First-principles data

- NiIrCu6 [P4/mmm], -1% biaxial strain in the (001) plane: SOGGA volume per atom 11 Å^3/atom
- USb [P63/mmc], started as NiAs type: PET-OMat-S (machine-learned potential) GH 25.78 GPa, Hill-averaged Young's modulus 67.78 GPa, energy difference ΔE vs. the rock salt (B1) structure 93.45 meV/atom, Voigt-Reuss-Hill Poisson ratio ν_VRH 0.315, longitudinal acoustic velocity (polycrystalline average) 3.078 km s⁻¹, S-wave velocity of the polycrystalline material 1.600 km s⁻¹